First-principles data

bare Si0.5Ge0.5(100), with buckled dimers (p(2×2)), one impact of a neutral 50 eV Ar atom, incident along the normal, on a line that passes 0.80 Å from Ge at the top and 1.81 Å from Ge 1.5 Å below the top, slab at 0 K, depths below the host's highest atom, negative above it by r²SCAN molecular dynamics (remark: one trajectory, not a mean) → kinetic energy carried by the projectile 0.8 fs into the trajectory 49.99 eV, kinetic energy carried by the projectile 5 fs into the trajectory 49.86 eV, kinetic energy carried by the projectile 9.2 fs into the trajectory 49.13 eV, kinetic energy carried by the projectile 13.5 fs into the trajectory 46.07 eV, kinetic energy carried by the projectile 18 fs into the trajectory 33.09 eV, kinetic energy carried by the projectile 20.2 fs into the trajectory 22.53 eV
(223) TiN surface (Fm-3m), unreconstructed step vicinal to Ti-terminated (111), second-lowest-energy edge termination in PBEsol at midway chemical potentials, least-coordinated atom Ti with 3 neighbours, 0.33 excess N per step period relative to bulk and terraces by r²SCAN+rVV10 on rescaled PBEsol geometries (remark: not checked against measurements; run without spin, though a magnetic state lies lower) → γ_surf (chemical potentials midway between the pure elements' limits) 4.0 J m-2
free-standing ZrO2 slab (parent phase: polar orthorhombic Pca21, orientation: (011), cation layers: 8), polar axis c, with 1 × (O added as a peroxide) on each face per 38 Å² cell, faces named by its polarization as cut by one-shot HSE06 on r²SCAN+rVV10 orbitals and geometries (remark: not checked against measurements; the film left that phase as it relaxed, and what it became depends on the search; the bare film is only metastable) → E_ads per O bound as peroxide (vs. bare film + O2, negative if favorable) -0.652 eV
the reaction AlI3* → AlI2* + I* on Al-terminated θ-CuAl2(001) precovered with 2.2 dmap per nm², 1.83 nm² cell, dmap: 1-dimethylamino-2-propoxide by harmonic transition-state theory on r²SCAN+rVV10//rev-vdW-DF2 (remark: the same calculation in rev-vdW-DF2 missed its lab check on clean surfaces' barriers; the surface itself rearranges; may be too fast, as any rise to the separated fragments isn't counted) → log10(k1/s⁻¹), forward step, T = 200 °C 10.4, log10(k1/s⁻¹), forward step, T = 300 °C 10.8, log10(k1/s⁻¹), forward step, T = 400 °C 11.1
bixbyite Y2O3, Ge_Y-Si_Y complex, charge 0, Y position with CN 6 and d(Y–O) = 2.25–2.33 Å, plus Y position with CN 6 and d(Y–O) = 2.28 Å by r2SCAN meta-GGA (remark: such values missed their lab check) → initial-state O 1s ΔBE referenced to the defect-free host (1 atom, distance to defect center 3.6 Å, algebraic minimum over 2 nonequivalent sites at that distance) -0.60 eV, initial-state O 1s core-level binding energy shift relative to the pristine crystal for an atom 3.6 Å from the defect center (higher value of 2 inequivalent site types at that distance) 0.76 eV, O 1s EB(defective) − EB(pristine) in the initial-state picture for an atom 3.8 Å from the defect centre 0.39 eV, O 1s EB(defective) − EB(pristine) in the initial-state picture for an atom 4.4 Å from the defect centre -0.74 eV
Pt (Fm-3m), [010] step on the (100) surface, obtained from the unreconstructed stepped (701) surface with single-layer steps and 13.7 Å terraces by DFT (PBEsol) (remark: the same calculation in r2SCAN+rVV10 missed its lab check) → step energy per repeat unit along the edge 245 meV, formation energy per unit length of step edge 62.5 meV/Å
an extra Y atom in amorphous LaAlO3, charge +2, Fermi level at mid-gap, mean over cells' lowest sites by r²SCAN+rVV10 on r²SCAN geometries (remark: not checked against measurements; a learned potential made the glass; charge or spin leaves the guest in some cells) → incorporation energy with respect to bulk Y -3.37 eV, solution energy relative to a free Y atom -7.71 eV
wurtzite GaN, Al_Ga-N_i complex, charge +1, Cs symmetry, local vibrational mode: the 4th highest of 6, shared by the defect's Al and N, in a phonon gap by r2SCAN meta-GGA (remark: its lab check passed, but had no case like this) → vibrational frequency in the harmonic approximation 428 cm-1, harmonic vibrational frequency with the defect's ¹⁴N replaced by ¹⁵N 423 cm-1, harmonic vibrational wavenumber after ¹⁴N → ¹⁵N isotopic substitution of one N atom 1.27 Å from the defect's N 424 cm-1
monoclinic HfO2 (P21/c), In on Hf's site next to Y on Hf's site, charge -1, spin 1/2, about C1 symmetry, nucleus: O with 2 Hf at 2.14 to 2.18 Å, 1 In at 2.19 Å and 1 Y at 2.32 Å, 2.47 Å from the atom with the most spin by PBEsol on HSE06 geometries (remark: this charge is never the stable one) → isotropic part of the ¹⁷O hyperfine tensor -9.84 MHz, anisotropic ¹⁷O hyperfine coupling constant b (A∥ = a + 2b) -17.0 MHz, spin-up minus spin-down electron count in the atom's Voronoi cell 0.109 electrons
Cl/θ-TaN(0001) (single adatom, clean Ta-terminated surface) by r²SCAN+rVV10 (remark: not checked against measurements; the program warned about an electronic state; the slab's magnetism may be an artefact) → E_ads (vs. isolated atom, negative = bound) -5.283 eV
hydroxylated α-Al2O3(0001) (15.3 bridging OH/nm²), band of the Hf-O stretch of O bonded to C and Hf (mixed with the motion of the slab's own bonds; skeletal bend at Al bonded to six O; 2 modes per cell) at the reacting site after the step O-H* + Hf(OMe)4 → O-Hf(OMe)3* + MeOH, computational cell 1.4 nm² in area by DFT (PBEsol) (remark: not checked against measurements; the product may have lower forms; less sure, as it couples to atoms that were held) → IR intensity per cell from the dynamic dipole normal to the surface 14 km/mol
reaction Ir(CH2CHCH2)(CO)3(g) + 3/4 N2H4(g) → Ir(s) + 3/2 C2H4(g) + 3 CO(g) + H2(g) + 3/4 N2(g) by rev-vdW-DF2 (remark: this method missed its lab check, putting depositions too far uphill) → electronic reaction energy ΔEr 1.92 eV, thermodynamic driving force as ΔG of reaction at 200 °C, each gas at 1 bar -1.55 eV, thermodynamic driving force as ΔG of reaction at 300 °C, each gas at 1 bar -2.17 eV, thermodynamic driving force as ΔG of reaction at 400 °C, each gas at 1 bar -2.78 eV